formula	space group	case	functional	remark	result
reaction Si3H8* → SiH3SiH2* + SiH3* on Ru/Si-terminated CsCl-type RuSi(110) precovered with 2.1 tmm per nm²	-	0.97 nm² cell, tmm: trimethylenemethane	harmonic transition-state theory on rev-vdW-DF2	this method missed its lab check on clean surfaces' barriers; a bond is so stretched that an adsorbate may be little more than its pieces; the barrier may be far too high, as the path may not begin at the reactant's lowest pose; the layer rearranges into a higher form than its reference, and a lower one may exist	log10 of the backward rate constant in s⁻¹ (300 °C, per site at unit coverages) -8.6
titanium diboride	P6/mmm	La diffusing by the vacancy mechanism, occupying the Ti lattice site, associated with a missing Ti atom	PBEsol on r2SCAN geometries	not checked against measurements; may not be converged with the cell's size	solute-vacancy binding energy (positive if they attract) 0.36 eV
interstitial O₂ molecule in a-GaZnO with Ga:Zn = 5:1	-	mean over sites beside voids	DD-PBE0 + transition-state theory with r2SCAN prefactors	a learned potential made the glass; not checked against measurements; it may sooner change its charge at most sites; a lower hop is often missed; one hop doesn't show how mobile it is	log10 of the lowest-barrier hop's rate per second (charge 0, O2 moves to another place, at 100 °C) -12.9; log10 of the lowest-barrier hop's rate per second (charge 0, O2 moves to another place, at 250 °C) -5.6; log10 of the lowest-barrier hop's rate per second (charge 0, O2 moves to another place, at 400 °C) -1.6
2H-tungsten diselenide	P6₃/mmc	v_{W} defect, μ_tot(q = 0) = 2 μB, μ_tot(q = -1) = 3 μB, q = 0 in a metastable atomic configuration	DD-r2SCAN	the spin is unsure; such values missed their lab check	emission width at 0 K (hole capture at charge -1) 0.06 eV
Ti2AlC	P63/mmc	Cd migration by the interstitial mechanism	DFT-r2SCAN	not checked against measurements	migration barrier (within the (001) plane) 0.19 eV; solution energy at the highest saddle (against bulk Cd) 1.74 eV
hydroxyl-covered monoclinic ZrO₂(1̄11) with a bridging OH density of 4.5 × 10¹⁴ cm⁻²	-	W atom (bonded to 6 C) of intact adsorbed W(CO)6, θ = 0.75 nm⁻²	r2SCAN+rVV10	-	shortest bond length W-C 2.02 Å; longest bond length W-C 2.06 Å; height above the adsorbate-free surface's top heavy atom 3.4 Å
interstitial H near the interface of amorphous Al2O3 on bixbyite In2O3(001)	-	0.9 Å into the bixbyite In2O3 from interface 1, bonded to 1 O at charge +1, bonded to 1 Al + 1 In at charge -1	TASK	one site in one model; one charge is only metastable; includes a wider rearrangement of the stack; its depth differs with its charge; the same calculation in HSE06 missed its lab check	transition level above valence band of bixbyite In2O3 (+1/0) 5.11 eV; transition level above valence band of bixbyite In2O3 (+1/-1) 3.23 eV
bare Ru(0001)	-	C atom (bonded to 3 H and Hf, and to 3 Ru of the surface) of intact adsorbed HfCp2Me2, coverage 0.99 per nm²	PBEsol ΔSCF on r2SCAN+rVV10 geometries	its lab check passed, but had no case like this; partly dissociated, with a bond stretched by over 18%	core-level C 1s binding energy (from the Fermi level, calibrated to one measured line) 284.97 eV
amorphous In-Ga-Zn-O (In:Ga:Zn = 2:3:1)	-	Ga atom (bonded to 5 O; 3.81 Å from the defect) at interstitial H (charge -1; as a hydroxyl; nearest metals In at 2.6 Å, Ga at 2.8 Å, In at 2.9 Å, Ga at 3.0 Å and In at 3.1 Å)	LAK on r2SCAN geometries	such values missed their lab check; a learned potential made the glass; metals trap two of the electrons, and in HSE06 such forms are almost never as stable as charge +1; includes a lasting rearrangement of the glass	quadrupole coupling C_Q of ⁷¹Ga 9.6 MHz
θ_O = 0.5 ML on Mo(110), threefold hollow sites, (2×1)	-	band of the bend of OH bonded to three Mo (the higher in wavenumber of 2 such; one mode per cell) at the reacting site after the step H2O → OH* + H* (H2O dissociates at a bond to H), slab model with a cell area of 1.1 nm²	rev-vdW-DF2	such values missed their lab check in r2SCAN+rVV10; the product may have lower forms	harmonic wavenumber 658 cm-1
Al₂O₃ on the cation-terminated (001) face of In₀.₅Ga₀.₅As	-	O atom (bonded to 3 Al at 1.77 to 1.80 Å; 2.2 Å from the defect's centre; 2.7 Å into the amorphous Al2O3 from the interface) at an O vacancy (charge +2; 1.7 Å into the amorphous Al2O3 from the interface) in a stack	r2SCAN ΔSCF on HSE06 geometries	atoms' shifts narrowly missed their lab check; one small model of the interface; the alloy is an ordered stand-in	core-level O 1s binding-energy shift (relative to the same atom without the defect) 1.96 eV
α-cristobalite SiO₂(101) with 4.9 single Si-OH groups per nm²	-	reaction O-Hf(C5H5)2Me* + H2O → O-Hf(C5H5)2(OH)* + CH4 (co-reactant's ligand exchange; following O-H* + HfCp2Me2 → O-Hf(C5H5)2Me* + CH4; the grafted Hf is bonded to one O of the surface), 1.63 nm² simulation cell	r2SCAN+rVV10	the saddle may be that of another motion	zero-point correction to the activation barrier (from the adsorbed state) -0.06 eV; zero-point correction to the transition-state energy (relative to the separated reactants) 0.06 eV
HfB2	P6/mmm	Pt migration by the interstitial mechanism	DFT-r2SCAN	not checked against measurements	migration barrier (within the (001) plane) 4.69 eV; upper bound on the migration barrier (in all three dimensions) 4.93 eV; energy of the true interstitial above the lowest form, where it takes a host atom's site 4.32 eV; migration barrier as a true interstitial, never resting on a host atom's site 0.36 eV
8-formula-unit SrZrO₃ perovskite supercell with 1 Al substituted for Zr and 1 F for O	-	most stable configuration found, fully relaxed, P1 symmetry, pseudocubic a ≤ b ≤ c	DFT (LDA)	the same calculation in PBEsol on the r2SCAN+rVV10 structure missed its lab check	optical permittivity along a 4.50; optical permittivity along b 4.51; optical permittivity along c 4.45
amorphous In-Ga-Zn oxide (In:Ga:Zn = 4:1:1)	-	O atom (neighbours In at 2.01 Å (which has 5 O), In at 2.05 Å (6 O), In at 2.24 Å (5 O); 3.49 Å from the defect) at an O vacancy holding one H (charge -1; as H on metal; the missing O was bonded to 3 In; nearest metals In at 2.0 Å, In at 2.1 Å, In at 2.3 Å, In at 3.1 Å and In at 3.3 Å)	DFT-r2SCAN	such values missed their lab check; a learned potential made the glass; metals trap two of the electrons, and in HSE06 such forms are almost never as stable as charge +1; includes a lasting rearrangement of the glass	quadrupole coupling C_Q of ¹⁷O -5.44 MHz; field-gradient asymmetry η 0.71
α-alumina	-	La_{Al}-Si_{Al} complex, charge 0, spin 1/2, about C1 symmetry, nucleus: Si with 3 O at 1.69 to 1.72 Å, part of the defect and with the most spin	PBEsol on HSE06 geometries	this charge is never the stable one	net spin on the atom (in its Voronoi cell) 0.458 electrons